First-principles data

Compound	Symmetry	Case	Functional	Remark	Result	measured
Mg in place of one Mo atom 2.3 Å below the stepped Mo(321) surface	-	-	rev-vdW-DF2	-	height of Mg above the clean surface's top atoms -2.34 Å; displacement of Mg from the lattice site 0.03 Å; distance from Mg to the nearest Mo 2.74 Å; Bader charge of Mg 1.48 e; largest displacement of a host atom 0.26 Å	-
OH-terminated m-HfO₂(-111) (terminal OH: 2.3 nm⁻², bridging OH: 2.3 nm⁻²)	-	surface Hf atom (bonded to 6 O, and to Cl of the adsorbate; 2.0 Å below the adsorbate-free surface's top heavy atom) beside reacted SiMe3Cl (split into C3H9Si (on O) and Cl (on Hf)), surface coverage 0.76 nm⁻²	HSE06 ΔSCF on r2SCAN+rVV10 geometries	its lab check passed, but had no case like this; other products may be lower; less sure for a transition metal in a compound	core-level Hf 4f7/2 binding-energy shift (relative to the substrate's own line) 0.10 eV	-
elemental silicon-I	-	Re interstitial defect (Reᵢ), lowest formation energy configuration for each q	HSE06 hybrid DFT	-	transition level above valence band (+1/0) 0.77 eV; pressure coefficient of the transition level's height above the valence band (+1/0) -11 meV/GPa; pressure coefficient of the transition level's depth below the conduction band (+1/0) -7 meV/GPa	Si (Fd-3m): defect level below the conduction band = 0.35 eV (for Re, donor, probably interstitial)
TiO₂ (anatase, 8 f.u.) with P on 1 of the Ti sites and N on 1 of the O sites	-	lowest-energy config. found, stress σ = 0, s.g. P1, ideal anatase axes a ≤ b	DFT-LDA	not checked against measurements; the cell is polar, so this may be a frozen ferroelectric's response; includes local shifts around the defects	ionic polarization from formal charges 20.4 μC/cm²	-
amorphous Al₂O₃ with 7.2×10¹⁴ OH/cm²	-	reaction O-H* + Ru(EtCp)2 → O-Ru(EtCp)* + EtCpH (Ru(EtCp)2 = bis(ethylcyclopentadienyl)ruthenium) at a full inhibitor layer of acetic acid (bound by AcOH + OH* → C2H3O2* + H2O; 5.4 per nm²), less one molecule per cell,, at a gas pressure of 10 Pa, in a 1.11 nm² simulation cell	transition-state theory on HSE06-D3(BJ)//r2SCAN+rVV10	not checked against measurements; from a constrained structure, not a true saddle; one patch of a glass that a learned potential made; the reference layer relaxed to a lower form; the slab has a lower form; with estimated vibrations	Arrhenius activation energy of the reaction from the adsorbed state (250 °C) 2.83 eV; log10 of the rate constant of the reaction from the adsorbed state in s⁻¹ (250 °C) -15.4; log10 of the reverse rate constant in s⁻¹ (250 °C) 7.6; log10 of the reaction probability per collision (250 °C) -25.7	-
H/Ge(111) at 1 ML coverage (one H atop each surface Ge)	-	band of the antisymmetric Hf-Cl stretch of Cl bonded to Hf (2 modes per cell) at the reacting site after the step Ge-H* + HfCl4 → Ge-HfCl3* + HCl, cell covering 1.2 square nanometres	rev-vdW-DF2	not checked against measurements; the product may have lower forms	infrared intensity (per cell, field normal to the surface) 0.0 km/mol	-
gas-phase ligand exchange InCp + AlH3 → InH + AlH2Cp	-	-	ωB97X-D3(BJ)	-	In-C distance (reacting bond in the first reactant) 2.59 Å; In-C Mayer bond order (reacting bond in the first reactant) 1.35; Hirshfeld charge on the In in the first reactant 0.23 e; Al-H distance (reacting bond in the second reactant) 1.59 Å; Al-H Mayer bond order (reacting bond in the second reactant) 0.95; Hirshfeld charge on the Al in the second reactant 0.49 e	-
AlN(10-10), with one NH2 on each top Al and one H on each top N, after replacing 6.5 NH2 per nm² by F	-	removal of one surface atom as AlF3(g), simulation cell with a 0.93 nm² cross-section parallel to the surface	HSE06//r2SCAN+rVV10	not checked against measurements; an upper bound	removal energy (at the easiest site found, with any ligands taken from the surface) 7.20 eV	-
clean (111) facet of Cu	-	tetrakis(dimethylamido)hafnium adsorbed on a full inhibitor layer of 2,2,6,6-tetramethyl-3,5-heptanedione (enol) (bound by Hthd → C11H19O2* + ½ H2; 1.3 per nm²), at a gas pressure of 10 Pa, in a 1.48 nm² simulation cell	transition-state theory on rev-vdW-DF2//r2SCAN+rVV10	not checked against measurements; the inhibitors move aside, over an unknown barrier; with estimated vibrations	log10 of the equilibrium fractional coverage by the intact molecule, ignoring reactions (250 °C) -8.1	-
Bi₂Zr	Pnnm, no. 58	DFT-r2SCAN optimised structure, c0 < a0 < b0	LAK	without dispersion, so weakly bound layers or chains may lie too far apart	ballistic conductance per area (across the (111) plane) 0.0926 ×10¹⁵ S/m²	-
free pair of neutral nitrogen and yttrium atoms	-	most stable electronic state found within the spin-unrestricted approach	scalar-relativistic CCSD(T)	unlike r2SCAN's	net number of unpaired spins (0.7 Å apart) 0.00; net number of unpaired spins (0.8 Å apart) 0.00	-
uncovered (111) face of iridium	-	surface Ir atom (bonded to 9 Ir, and to 2 Si of the adsorbate; 0.1 Å above the adsorbate-free surface's top heavy atom) beside reacted Si2H6 (split into H2Si2 (on Ir) and 4 × H (on Ir)), surface coverage 0.98 nm⁻²	r2SCAN on r2SCAN+rVV10 geometries	other products may be lower	Bader charge of Ir (ground state) -0.81 e; Bader charge of Ir (with the core hole, counting its charge) -0.86 e	-
vapor-phase conversion of AlH(CH₃)₂ and SiH₂I₂ into Al(CH₃)₂I and SiH₃I by exchange of ligands	-	-	ωB97M-V//ωB97X-D3(BJ)	-	Eckart tunneling factor at the highest transition state (100 °C) 0.99; Eckart tunneling factor at the highest transition state (200 °C) 0.99; Eckart tunneling factor at the highest transition state (300 °C) 0.99; Eckart tunneling factor at the highest transition state (400 °C) 0.99	-
moly disilicide	I4/mmm, no. 139	freestanding 1.81-nm-thick (110)-oriented thin film, slab of 8 atomic layers, ordered F adlayer (5.6 atoms/nm²) on the top surface	PBEsol on rescaled r2SCAN geometries	this method missed its lab check on elements' work functions	work function (mean of the top and bottom faces) 4.90 eV	-
rhodium aluminide	Pm-3m, no. 221	isolated [111] nanowire with a diameter of 0.96 nm, made, 28-atom Al₁₄Rh₁₄ repeat unit	r2SCAN meta-GGA	this method missed its lab check on elements' work functions	work function 4.61 eV	-
solid Sn(C10H18P2) (C10H18P2 has SMILES CC(C)(C)C1=PC(C(C)(C)C)=P1)	-	molecular solid, C2/c, 2 f.u. per primitive cell	r2SCAN+rVV10//rev-vdW-DF2	the same calculation in rev-vdW-DF2 missed its lab check on differences between like compounds	static sublimation energy (no vibrations) 107.4 kJ/mol; sublimation enthalpy at 298 K 104.3 kJ/mol	-